Calculated properties

Compound  Space group  System  Functional  Remark  Result  experimental value
fluorinated (-111) surface of monoclinic HfO2 with 18.3 F atoms per nm²  -  surface Hf atom (bonded to 4 F and 4 O; 2.3 Å below the adsorbate-free surface's top heavy atom) beside intact adsorbed EtOH, θ = 0.76 nm⁻²  r2SCAN+rVV10  the surface is metastable, as it has a lower form; a bond of the surface opens  shortest Hf-F bond distance 1.94 angstrom; largest bonded Hf–F distance 2.22 angstrom; shortest Hf-O bond distance 2.08 angstrom; largest bonded Hf–O distance 2.36 angstrom  -
OH-terminated amorphous SiO2 (4.1 OH nm⁻²)  -  band of the antisymmetric deformation of CH3 bonded to N (mixed with the umbrella of CH3 bonded to N; 8 modes per cell) at the reacting site after the step O-H* + SiMe2(NMe2)2 → O-SiMe(NMe2)2* + CH4, 1.5 nm² per periodic cell  r2SCAN+rVV10  not checked against measurements; one small patch, and a learned potential made the glass; the product may have lower forms  integrated IR absorption intensity per cell, polarised along the surface normal 20 km/mol  -
t-Hf0.5Zr0.5O2 (110) slab in vacuum (P42/nmc, 6 cation layers)  -  hkl for a 3.6 × 3.6 × 5.2 Å cell, Hf/Zr planes alternating, 1 × (O → NH) per face per 26 Å²  one-shot HSE06 on r2SCAN+rVV10 orbitals and geometries  not checked against measurements  E(parent bulk) − E(monoclinic P21/c bulk) 125.9 meV per cation  -
Ru(cymene) adsorbed on Ru(10-11)  -  cymene: p-cymene  RPBE//rev-vdW-DF2  the same calculation in rev-vdW-DF2 missed its lab check  ΔEf (vs. Ru(s), CH4(g), H2(g)) 9.77 eV  -
electron-impact ion-pair formation from gas-phase TiOI giving TiI⁺ and O⁻  -  -  ωB97M-V//ωB97X-D3(BJ)  not checked against measurements; unsure, as CCSD(T) disagrees  thermodynamic threshold (T = 0 K) 12.31 eV  -
5-atom gold cluster supported on bare β-Si3N4(0001)  -  before reaction with the surface  r2SCAN+rVV10  this method missed its lab check; the surface is metastable, as it has a lower form; the flat form isn't level  energy of the heaped or upright form less the flat-lying form -0.02 eV  -
bare (111) face of copper  -  reaction SiH2I2 → SiH2I* + I* at a full inhibitor layer of butanethiol (bound by BuSH → C4H9S* + ½ H2; 6.1 per nm²), surface cell area 1.48 nm², p = 10 Pa  transition-state theory on optB88-vdW//r2SCAN+rVV10  not checked against measurements; a higher saddle may lie on the way; no saddle was found; other bonds change too; the inhibitors move aside, over an unknown barrier; the product can fall back, so it assumes a further step that takes 1 s; the products lie above the transition state; with estimated vibrations  lg(r_net / s⁻¹) per site, competing pathways excluded, T = 250 °C -32.4; lg(r_net / s⁻¹) per site, competing pathways excluded, T = 400 °C -27.9; lg(r_net / s⁻¹) per site, competing pathways excluded, T = 550 °C -25.0  -
nickel  Fm-3m  C_i, ferromagnetic, energetically preferred site, C with 6 Ni neighbors  RPBE  -  Bader charge on C -0.80 e; C Bader volume 7.2 Å³; magnetic moment on the C atom 0.02 Bohr magnetons; change in total magnetic moment relative to the perfect crystal -2.9 Bohr magnetons  -
an isolated pair of neutral N and Kr atoms  -  lowest electronic state found, relative to the separate atoms  scalar-relativistic ωB97M-V  not checked against measurements  interatomic potential energy U(r) at r = 2.6 Å 0.269 eV; interatomic potential energy U(r) at r = 2.8 Å 0.117 eV; interatomic potential energy U(r) at r = 3 Å 0.043 eV; interatomic potential energy U(r) at r = 3.25 Å 0.005 eV  -
BaRu4Sb12  Im-3  r²SCAN geometry  r2SCAN+SOC + Boltzmann transport with a constant mean free path  the same calculation in r2SCAN missed its lab check; the mean Hall coefficient's sign depends on the scattering that is assumed  apparent carrier concentration from the magnitude of the mean Hall coefficient at 295 K 3.16 ×10²² cm⁻³; 295 K Hall mobility per nm of MFP 0.313 cm² V⁻¹ s⁻¹  -
dangling bond on a Ge atom bound to three Si atoms in the vicinity of the unstrained Si0.75Ge0.25(001)–SiO2 interface  -  0.5 Å into the Si0.75Ge0.25 from interface 2, total charge 0, reaction: Ge• + H2 → Ge-H + H  HISS  one path at one site in one model; the released atom ends up bonded, not free; the same calculation in HSE06 missed its lab check  ETS relative to neutral DB + H2(g) 1.19 eV; FS energy referenced to the separated reactants, neutral dangling bond and gas-phase H2 0.04 eV; total-energy change from separated reactants to separated products 1.16 eV  -
amorphous InGaZnO4 (cooled at 270 K/ps)  -  O atom (bonded to 1 In, 2 Ga and 1 Zn at 1.87 to 2.23 Å), defect-free, quenched sample 5  r2SCAN with semicore states  such values missed their lab check; a learned potential made the glass  C_Q(¹⁷O) 2.89 MHz  -
gaseous IrMe3  -  name: trimethyliridium  ωB97M-V//ωB97X-D3(BJ)  not checked against measurements  vertical ionization potential 7.53 eV; adiabatic IE 7.51 eV; electron affinity E(optimized neutral) − E(optimized anion) 0.59 eV  -
HfAg  P4/nmm  r2SCAN structure  hybrid DFT (HSE06)  -  resistivity–mean free path product for transport along a, constant-λ approximation 12.7 ×10⁻¹⁶ Ω m²; c-axis ρ₀λ figure of merit in the constant-mean-free-path approximation 22.7 ×10⁻¹⁶ Ω m²; ρλ product (constant mean free path, from the direction-averaged conductivity) 14.9 ×10⁻¹⁶ Ω m²  -
gaseous SnCl4(thf)  -  thf: tetrahydrofuran  PBE0-D3(BJ)  -  shortest center-to-ligand Sn-Cl distance 2.313 angstrom; largest Sn-Cl separation between central Sn and a ligand Cl 2.326 angstrom; r(Sn-O) between the central atom and the ligand 2.364 angstrom; q_IAO of the central Sn 1.31 e; Q_Bader of the central Sn 2.14 e  -
aqueous cleavage of the B-O bond of B(OH)2-OSi(OH)3 (a cluster model of borosilicate glass) by water (helped by acetic acid)  -  explicit solvation by 3 further H2O, 1 mol dm⁻³ etchant, by an associative mechanism  PBE0-D3(BJ)/SMD//B3LYP-D4  this method missed its lab check; in ωB97M-V/SMD it lies below a neighboring minimum, so is no barrier from that side  Gibbs free energy change from the isolated reactants to the second transition state (involving 2 H transfers) at 25 °C 32.2 kJ/mol  -
bare (110) face of molybdenum  -  reaction benzotriazole → C6H4N3* + H* (by N-H scission), in-plane cell area 1.12 nm²  r2SCAN+rVV10  not checked against measurements  reaction energy before product desorption, relative to the separated reactants, with the surface annealed -4.82 eV  -
Al(CH3)F2* → Al(CH3)F* + F* on the Al-terminated Al3Ti(110) surface  -  -  RPBE//rev-vdW-DF2  -  forward activation barrier from the adsorbed reactant 0.54 eV; TS energy vs. gas-phase reactant -0.66 eV  -
Si  Fd-3m  interstitial Cr at the coherent twin boundary on (111), charge +1  PBEsol on r2SCAN geometries  not checked against measurements  defect–fault interaction energy at the energetically preferred fault site, negative if attractive -0.008 eV  -
the gas-phase reaction TiCl4 + cyclo[CH2SiH2CH2SiH2] → Ti(CH2SiH2CH2SiH2Cl)Cl3  -  second reactant: a molecular model of a carbosilane ring of two Si; surface modeled: a low-k organosilicate  ωB97X-D3(BJ)  -  entropy of reaction at 298 K and 1 bar -141.4 J/(mol K); zero-point energy correction to the reaction enthalpy 3.7 kJ/mol  -
brookite (titanium(IV) oxide)  -  -  optB88-vdW//rev-vdW-DF2  not checked against measurements  formation energy per atom -3.31 eV per atom  formation enthalpy = -941.8 kJ/mol (brookite, 298 K)
t-ZrO2:Zn (P42/nmc) with 3.12% Zn on the cation sublattice and 1.56% charge-compensating V_O on the O sublattice  -  epitaxially strained to the (001) plane of the polar phase at 0% biaxial strain, in its own lowest-energy orientation, single Zr31ZnO63 SQS  r2SCAN+rVV10  -  volume per cation 33.82 Å³; average biaxial film stress σf (compressive negative) 1.1 GPa  -
a free-standing (011) film of 8 cation layers cut from polar orthorhombic (Pca21) ZrO2  -  polar axis c, with 1 HCl taken up on each face per 38 Å² cell  one-shot HSE06 on r2SCAN+rVV10 orbitals and geometries  not checked against measurements; it may have no barrier to the lower form; sensitive to the arrangement of H; only metastable; the k-mesh can miss a band edge  EA (bulk band edge, positive polar face) 2.49 eV; electron affinity E_vac − EC (bulk EC, surface with negative bound polarization charge) 4.32 eV  -
gas-phase dissociative electron attachment e⁻ + WO2(NEtMe)2 → WO(NEtMe)2⁻ + O  -  -  PBE0-D3(BJ)//ωB97X-D3(BJ)  not checked against measurements  thermodynamic threshold (T = 0 K) 6.84 eV  -
gas-phase electron-impact dissociative ionization ZrCl(NH2)3 + e⁻ → Cl⁺ + Zr(NH2)3 + 2e⁻  -  -  r2SCAN-D4//ωB97X-D3(BJ)  not checked against measurements  thermodynamic threshold (T = 0 K) 18.23 eV  -
SiHOC(CH3)(CHC(CH3)(O))* → SiOC(CH3)(CHC(CH3)(O))* + H* on Ni/Si-terminated NiSi(111)  -  -  rev-vdW-DF2  this method missed its lab check; the saddle has no imaginary mode on a rigid slab; the saddle is mainly another motion than the bond's breaking  forward activation barrier from the adsorbed reactant 0.51 eV  -
clean (0001) facet of α-Al2O3  -  etch step *AlCl + HCl(g) → *AlCl-Cl + H (on 1 O) (HCl splitting its H-Cl bond; once the site has reacted with 1 HCl), 1.37 nm² slab cell  rev-vdW-DF2//r2SCAN+rVV10  not checked against measurements; a barrierless path may exist  E(TS) − E(adsorbed state) 0.79 eV; energy of the TS referenced to the separated reactants -0.03 eV; activation energy of the reverse reaction 0.23 eV  -
acetylacetone (enol) adsorbed on Ge(100)-(2×1), with one Cl on each dimer atom  -  not dissociated, surface concentration 0.78E14 cm-2  ωB97M-V//r2SCAN+rVV10  not checked against measurements  Ead (negative values indicate attraction to the surface) -0.40 eV  -
H at an interstitial site in amorphous In-Ga-Zn oxide (In:Ga:Zn = 3:2:1 at. ratio)  -  174-atom cell, configuration 2  HSE06 + transition-state theory with r2SCAN prefactors  a learned potential made the glass; the activation energy is too high, to judge by measurements  activation energy of diffusion for the defect in the +1 charge state, 100–400 °C 1.01 eV; log₁₀(D₀ / cm² s⁻¹) for charge state +1, 100–400 °C -1.8  -
IrSi  Pnma  H migration by the interstitial mechanism, at the highest saddle for diffusion along [010], H next to 2 Ir and 1 Si  DFT (r2SCAN)  -  Bader charge on H -0.22 e; H Bader volume 3.3 Å³  -
RhAl  Pm-3m  (100) surface, outer planes as cut: Al/Rh/Al/Rh at depths of 0.0/1.5/3.0/4.5 Å  optB88-vdW//rev-vdW-DF2  not checked against measurements  workfunction 4.22 eV  -
BHF(a) → BF(a) + H(a) on the Pt(111) facet  -  -  optB88-vdW//rev-vdW-DF2  the same calculation in rev-vdW-DF2 missed its lab check; the saddle is mainly another motion than the bond's breaking  forward activation barrier from the adsorbed reactant 0.07 eV  -